Calculated properties

Crystal	System	Method	Remark	Result
elementary step Mo(C₆H₆)₂* → Mo(C₆H₆)* + C₆H₆* on Mo(110) in the presence of 1.1 preadsorbed C₆H₆ per nm²	1.75 nm² cell	harmonic transition-state theory on rev-vdW-DF2	this method missed its lab check on clean surfaces' barriers; the barrier may be too high, as the path starts above the reactants' lowest state; a lower path, on which other bonds change too, may exist; the path may rise further; only an estimate, as no saddle converged; may be too fast, as any rise to the separated fragments isn't counted	log10 of the forward rate constant in s⁻¹ (200 °C) -3.7; log10 of the forward rate constant in s⁻¹ (300 °C) -1.0; log10 of the forward rate constant in s⁻¹ (400 °C) 0.9
reaction Ru(acac)2(CO)* → Ru(acac)(CO)* + acac* on Ru(10-15)	acac: acetylacetonate	harmonic transition-state theory on rev-vdW-DF2	this method missed its lab check on barriers; the barrier may be far too high, as the path may not begin at the reactant's lowest pose; no saddle, and the path may rise further	log10 of the forward rate constant in s⁻¹ (200 °C) 8.3; log10 of the forward rate constant in s⁻¹ (300 °C) 8.8; log10 of the forward rate constant in s⁻¹ (400 °C) 9.2; log10 of the backward rate constant in s⁻¹ (300 °C, per site at unit coverages) 1.3